Simulation summary

| formula | case | theory | remark | E_pot relative to the resting slab plus the isolated projectile [eV] |
|---|---|---|---|---|
| F-passivated 2×1 Si(100) surface with each dimer atom capped by a single F | one impact of a neutral 75 eV Ar atom, θ_i = 0°, aim point 0.1 Å off the centre of the largest gap between the top atoms, impact parameters 1.89 Å to Si (1.2 Å below the top) and 0.15 Å to Si (2.5 Å below the top), T = 0 K, at the instant of maximum force on the projectile | PBEsol on r2SCAN geometries | not checked against measurements; one trajectory, not a mean | 33.91 |
| fluorinated monoclinic HfO2(-111) with 18.3 × 10¹⁴ F atoms/cm² | one impact of a neutral 75 eV Ar atom, normal incidence, aimed 0.1 Å from the highest atom (F), path passing 0.08 Å from F 1.8 Å above the top and 0.69 Å from Hf at the top, slab at 0 K, at peak force on the projectile | RPBE on r2SCAN geometries | not checked against measurements; one trajectory, not a mean | 32.91 |